First-principles data

Formula	Symmetry	Theory	Energy of formation [eV per atom]	expt.
lacunar spinel V4GaSe8	F-43m	HSE06	-1.0	-
trigonal platinum(IV) selenide	P-3m1	PBE+D3	-0.4	-
defect chalcopyrite CdGa2S4	I-4	revPBE	-0.7	-
monoclinic dilead trioxide	P2_1/c	HSE06	-0.9	formation enthalpy = -491.7 kJ/mol (298 K)